{"compound": "unterminated amorphous InGaZnO4", "system": "recoil ejection of Zn from the surface, kick along the outward normal to the Zn atom, which has 3 Zn-O bonds to the surface and lies 1.55 Å below the highest atom, 1.16 nm² cell at 0 K, one trajectory after a recoil of 11.84 eV", "method": "r2SCAN molecular dynamics", "remark": "a learned potential made the glass", "max. Zn restoring force [eV/Å]": 4.36, "vertical distance risen by Zn at the point of strongest force [Å]": 1.94, "ejection angle from the surface normal as the Zn clears the surface [deg]": 9, "lateral kinetic energy of the Zn atom as it clears the surface [eV]": 0.04, "slab kinetic energy as the Zn atom clears the surface [eV]": 1.65, "greatest atomic displacement in the substrate at the instant the recoiling Zn escapes [Å]": 1.80}